Calculated properties

Si-O• centre near the interface of SiO2 on Si(111), model 2, 0.7 Å into the amorphous SiO2 from interface 2, total charge 0, reaction: O-H → bare O + H in a nearby bond
functional: RPBE
remark: one path at one site in one model; not checked against measurements
forward barrier: 2.62 eV
reverse barrier: 0.66 eV
reaction energy (final less initial state): 1.96 eV

O vacancy near the interface of SiO2 on a Si0.5Ge0.5(001) layer strained to the Si lattice, 0.9 Å into the Si0.5Ge0.5 from interface 1, total charge 0, reaction: Si-Si + HCl → Si-Cl + H-Si
functional: r²SCAN+rVV10
remark: one path at one site in one model; not checked against measurements
forward barrier: 0.51 eV
reverse barrier: 1.81 eV
reaction energy (final less initial state): -1.30 eV

interface-adjacent O vacancy in the SiO2/4H-SiC(11-20) heterostructure, 3.2 Å into the amorphous SiO2 from interface 1, total charge 0, reaction: Si-Si + H2 → Si-H + H-Si
functional: HISS
remark: one path at one site in one model; may include a change elsewhere in the stack; not checked against measurements
forward barrier: 2.80 eV
reverse barrier: 3.14 eV
reaction energy (final less initial state): -0.34 eV

a Si dangling bond (backed by two Si and one Ge) near the interface of HfO2/SiO2 on Si0.75Ge0.25(001) strained to Si, 0.4 Å into the Si0.75Ge0.25 from interface 1, the upper (001) face of Si0.75Ge0.25 against SiO2, total charge 0, reaction: Si-H + H2O → Si-OH + H2
functional: r2SCAN
remark: one path at one site in one model; more than one step, with one saddle converged; not checked against measurements
forward barrier: 2.95 eV

SiO2 on Si0.75Ge0.25(110) strained to Si, Si dangling bond (backed by three Si, a centre of the Pb family) near the interface, 0.9 Å into the Si0.75Ge0.25 from interface 1, total charge 0, reaction: Si-H + H′2 → Si-H′ + HH′
functional: r2SCAN
remark: one path at one site in one model; the same calculation in HSE06 missed its lab check
forward barrier: 2.61 eV
reverse barrier: 2.59 eV
reaction energy (final less initial state): 0.02 eV

interfacial O vacancy in Al-doped HfO2/SiO2 on Si(001), 2.3 Å into the amorphous SiO2 from interface 2, the first interface of SiO2 with HfO2, total charge 0, reaction: Si-Si + H2 → Si-H + H-Si
functional: HISS
remark: one path at one site in one model; an end point may not be fully relaxed; the path dips below its start; not checked against measurements
forward barrier: 1.97 eV
reaction energy (final less initial state): -1.10 eV

a Ge dangling bond (backed by three Ge) near the interface of GeO2 on Ge(001), 0.9 Å into the Ge from interface 1, total charge 0, reaction: among the atoms of Ge• + NH3, a step that breaks Ge-Ge and N-H and forms Ge-H and Ge-N
functional: r²SCAN+rVV10
remark: one path at one site in one model; a more direct path may be much lower; may include a change elsewhere in the stack; more than one step, with one saddle converged; not checked against measurements
forward barrier: 2.35 eV

N dangling bond bonded to two Ga and one Al, close to the interface of SiO2 on polar Al0.25Ga0.75N faces, 0.8 Å into the Al0.25Ga0.75N from interface 2, the N face, (000-1), of Al0.25Ga0.75N against SiO2, total charge 0, reaction: N-H + H′2 → N-H′ + HH′
functional: r²SCAN+rVV10
remark: one path at one site in one model; not checked against measurements
forward barrier: 2.14 eV
reverse barrier: 2.14 eV
reaction energy (final less initial state): 0.00 eV

Ge_2Si≡Ge• defect near the interface of SiO2 on unstrained Si0.25Ge0.75(001), 0.5 Å into the Si0.25Ge0.75 from interface 2, total charge 0, reaction: Ge• + HF → Ge-F + H
functional: LC-ωPBE
remark: one path at one site in one model; a route with other bond changes is lower; not checked against measurements
forward barrier: 2.14 eV
reverse barrier: 0.84 eV

an N vacancy near the interface of SiO2 on GaN(1-100), 6.2 Å into the GaN from interface 1, total charge +1, reaction: the N vacancy + H2 → 2 H on its cations
functional: r2SCAN
remark: one path at one site in one model; the start is hardly a minimum; not checked against measurements
forward barrier: 0.01 eV
reaction energy (final less initial state): -1.96 eV

dangling bond on a silicon atom with two Si and one O nearest neighbors, in the vicinity of the Al2O3/Si(001) interface, 0.6 Å into the Si from interface 2, the lower (001) face of Si against Al2O3, total charge 0, reaction: Si-F + H2O → Si-OH + HF
functional: r2SCAN
remark: one path at one site in one model; an end point may not be fully relaxed; not checked against measurements
forward barrier: 1.96 eV